Simulation summary

Q: What does HISS + one-dimensional multiphonon theory with HSE06 coupling give for a silver dopant on an indium site (Ag_In) in bixbyite In2O3 (6-fold O-coordinated In site, mean distance 2.19 Å, total magnetic moment 1 μB for q = +1 and 0 μB for q = 0, metastable configuration for q = +1) (remark: other routes probably dominate; depends on where the coupling is taken; such values missed their lab check badly, and real capture can be far faster)?
A: The σ_n(T = 300 K) for direct multiphonon capture of an electron at a defect of charge +1 is 5.9e-22 cm².

Task: estimate the DD-r²SCAN + one-dimensional multiphonon theory with HSE06 coupling result for the nitrogen-vacancy pair (N_C–V_Si) in 4H-CSi (at the h site of C and the k site of Si, spin moment 2 μB in charge state -1 and 1 μB in charge state -2) (remark: from an extrapolated curve; such values missed their lab check badly, and real capture can be far faster).
Answer: σ_n(T = 300 K) for direct multiphonon capture of an electron at a defect of charge -1 3.3e-21 cm²